Computed values

formula	space group	method	result
cubic ordered SrTa0.5Nb0.5O3	No. 225	r²SCAN	average QTAIM atomic volume of Sr 16.6 Å3; average QTAIM atomic volume of Ta 9.5 Å3; average QTAIM atomic volume of Nb 10.1 Å3; average QTAIM atomic volume of O 13.1 Å3
monoclinic Ti3Pd4Sb4	No. 6	r²SCAN	D(EF) with spin-orbit interaction 0.27 per eV per atom
La2ZnGa	P4/mmm	r²SCAN	intraband plasma frequency 3.17 eV; vF,rms 2.86 ×10⁵ m/s; interconnect figure of merit ρλ 16.0 ×10⁻¹⁶ Ω m²; min. plasma freq. 2.88 eV; plasma frequency along the direction where it is highest 3.68 eV; product of resistivity and electron mean free path along the most favourable axis 13.0 ×10⁻¹⁶ Ω m²
tetragonal Rb3TlF6	No. 139	r²SCAN	4p-projected electron count per Rb site in the occupied bands 6.0; centroid of the occupied Rb 4p PDOS (E_VBM = 0) -8.41 eV; 6s-projected electron count per Tl site in the occupied bands 0.6; centroid of the occupied Tl 6s PDOS (E_VBM = 0) -4.73 eV; 6p-projected electron count per Tl site in the occupied bands 0.5; centroid of the occupied Tl 6p PDOS (E_VBM = 0) -2.60 eV
orthorhombic CsHoSiS4	No. 19	r2SCAN+rVV10	nearest-neighbour Si–S distance 2.10 Å; nearest-neighbour Ho–S distance 2.74 Å; nearest-neighbour Cs–S distance 3.41 Å
TaNiIrPt	I-4m2	r²SCAN	CIE 1976 lightness 76; a* value 1; b* value -6; C* 6
tetragonal Cs3ZnF5	No. 140	r²SCAN	nearest-neighbour Zn–F distance 1.89 Å; nearest-neighbour Cs–F distance 2.93 Å
Sr3Al2Ge4	C2/m	r²SCAN	density of states at the Fermi energy 0.39 per eV per atom
rhombohedral AcBr2F	No. 160	r2SCAN+rVV10 shifted to the HSE06 gap	direct-transition absorption onset at α = 1 × 10⁴ cm⁻¹ 5.78 eV; calculated absorption edge offset above Eg 0.46 eV; direct-transition absorption onset at α = 10 × 10⁴ cm⁻¹ 6.64 eV; 589 nm absorption coefficient due to k-conserving transitions 0.00 per μm; limiting efficiency of a 0.5-micrometre-thick solar cell based on the direct absorption spectrum 0.0 %
ErNi4As2	P42/mnm	r²SCAN	Im ε_inter at ħω = 0.5 eV 99; Im ε_inter at ħω = 0.75 eV 57; Im ε_inter at ħω = 1 eV 28; Im ε_inter at ħω = 1.25 eV 24; Im ε_inter at ħω = 1.5 eV 19; Im ε_inter at ħω = 2 eV 14
triclinic C18H10Cl2N2O	No. 2	r2SCAN+rVV10	formation energy 0.0 eV atom⁻¹
monoclinic RbBrCl6	No. 12	r2SCAN+rVV10 shifted to the HSE06 gap	refractive index n (λ → ∞) 1.94; clamped-ion dielectric permittivity ε(∞) 3.75; n(589 nm) 2.06; birefringence Δn at long wavelengths 0.325; birefringence value (Δn) at λ = 589 nm 0.381; Abbe value 8.7
monoclinic CsRbGeS3	No. 12	HSE06	calculated Eg^dir 3.54 eV; calculated band gap with SOC 3.44 eV
cubic CaTa2O6 (calcium metatantalate)	No. 225	r²SCAN	E(VB) − E(VB−1) 0.00 eV
tetragonal Sr2Au7Zn	No. 115	r²SCAN	density of states at the Fermi energy 0.48 per eV per atom
cubic PbLa3I3	No. 214	r2SCAN+rVV10	Bader partial charge averaged over Pb sites -1.97 e; Bader partial charge averaged over La sites 1.46 e; Bader partial charge averaged over I sites -0.81 e